Si(001)-(2×1):Cl surface, apart from the reacting sites, reaction SiCl2(g) → SiCl2* (addition to dangling bonds; the Si atom bridges the two sites) at the two atoms of one dimer (bare Ge and bare Ge), 2.36 nm² cell / r²SCAN+rVV10 (remark: this method missed its lab check on barriers; no saddle was found; the barrier from the intact adsorbed state is unknown) / E_a from the start of the path 0.00 eV
[Fe(C4H4O6)(H2O)4]⁺(aq), octahedral, sextet, ligand bound by 1 alcohol O and 1 carboxyl O, protonated at alcohol O and carboxyl O; ligand, in any protonation state: L-tartrate / B3LYP-D4/C-PCM with no outer waters / bond length from Fe to the ligand's alcohol O 1.853 Å / Fe–O_carboxyl bond distance 1.987 Å / shortest Fe–OH2 bond length 2.097 Å / greatest iron–oxygen bond length to an aqua ligand 2.140 Å
amorphous HfO2 with 6.7 F per nm², surface Hf atom (bonded to 3 O and 3 F, and to O of the adsorbate; 2.5 Å below the adsorbate-free surface's top heavy atom) beside reacted acetic acid (split into C2H3O2 (on Hf) and H (on O)), coverage 0.84 per nm² / PBEsol ΔSCF on r²SCAN+rVV10 geometries (remark: its lab check passed, but had no case like this; one small patch, and a learned potential made the glass; the surface is metastable, as it has a lower form; other products may be lower; less sure for a transition metal in a compound) / hafnium 4f7/2 core-electron binding energy shift (ΔCEBE) from the same level in the substrate 0.92 eV
SiH2⁺ + SiH3O + 2e⁻ channel in electron ionization of gas-phase SiH2(OSiH3) / ωB97M-V//ωB97X-D3(BJ) (remark: not checked against measurements) / 0 K thermochemical threshold energy 13.37 eV
gaseous TaCl4(NEtMe), name: tetrachloro(ethylmethylamido)tantalum / ωB97M-V//ωB97X-D3(BJ) (remark: not checked against measurements) / vertical IE 9.69 eV / vertical electron affinity 1.83 eV / EA_adiab 2.12 eV / first VDE of the corresponding monoanion 2.51 eV
initially clean Si(100)-p(2×2) with buckled dimers after adsorption of 8.5 Cl atoms per nm², 1.18 nm² cell / HSE06//r²SCAN+rVV10 (remark: a rebuilt layer, which a real surface needn't reach; r2SCAN+rVV10 missed its lab check on level shifts) / HOMO level of the slab relative to vacuum -6.55 eV / CBM of the slab vs. vacuum -5.06 eV
gaseous Rh(OMe)2, name: dimethoxorhodium / PBE0-D3(BJ)//ωB97X-D3(BJ) (remark: not checked against measurements) / vertical IE 8.42 eV / first adiabatic ionization energy (cation relaxes to a rearranged structure) 7.22 eV / vertical electron affinity 0.85 eV / adiabatic EA with rearrangement of the anion 1.64 eV / E(neutral) − E(anion) at the rearranged anion geometry 2.04 eV
wurtzite-type Al0.67Sc0.33N with boron substituted on 8.33% of the cation sites, stress-free, one quasi-random Al28Sc16B4N48 cell, lowest unconstrained path found for polarization reversal in 48 formula units / DFT (PBEsol) (remark: not checked against measurements) / polarization reversal barrier 49.1 meV per formula unit